Simulation summary

With HSE, we obtain for Ba4Ir2O10Zn [Cmc2_1, orthorhombic] a computed smallest direct gap of 1.09 eV.
With HSE, we obtain for CmSeCl [Pnma, orthorhombic] a computed smallest direct gap of 2.21 eV and a computed Eg (with SOC) of 2.09 eV.